When Sr3SSe2 (Immm) is calculated with DD-RSH-CAM, the theoretical electronic band gap is 3.88 eV. We ran GLLB-SC on Cd3Zn3SeTe5 (P3m1) (at a pressure of 1.5 GPa) and found that its theoretical electronic band gap is 0.82 eV. When Hg4SSeTe2 (I-42m) is calculated with PET-MAD-S 1.6 (machine-learned potential), the bulk modulus B_0 is 44 GPa. We ran r²SCAN+D3(BJ) on KNaMgZnP2 (Pmm2) and found that its average ε_∞ is 6.621 and its direction-averaged n(0) is 2.573. We ran HSE06+D3(BJ) on Au4H4Se3S (Cm) and found that its heat of formation is -0.02 eV/atom. We ran SevenNet-0 (machine-learned potential) on SrPtP (P-6m2) and found that its volume is 22.4 Å3/atom. We ran HSE06+D3(BJ) on iodine bromide (P21/c) (at a pressure of 3 GPa) and found that its lowest q = 0 optical phonon frequency ν_opt (minus sign if imaginary) is 26.31 cm⁻¹. We ran PET-OMAD-S (machine-learned potential) on MgCd2Hg2Se5 (Imm2) and found that its volume is 28.0 Å3/atom. We ran HSE06 on LaAg2Al2 (I4/mmm) (at a pressure of 6 GPa) and found that its density of states within about 0.2 eV of the Fermi energy is 0.426 states/eV per atom. We ran vdW-DF2 on HfVN2 (P-6) and found that its volume is 11.0 Å3/atom. When V2NP (P63/mmc) is calculated with HISS+SOC, the theoretical electronic band gap is 0.00 eV. When Nb2W5 (R-3m) is calculated with PET-OMAD-S (machine-learned potential), the heat of formation is -0.04 eV/atom.